First-principles data

crystal	space group	case	theory	remark	result
MnCo	P-6m2	(11-20)-oriented surface, 7.3 Å film	DFT-PBEsol	doubtful	average DOS within approximately ±0.2 eV of the Fermi level 2.013 states/eV per atom
Li2PdIn	F-43m	neutral In antisite on the Li site (next to 4 In and 4 Li), 32-atom cell, from the pure elements	PET-MAD-S 1.6 (machine-learned potential)	-	energy of formation 0.48 eV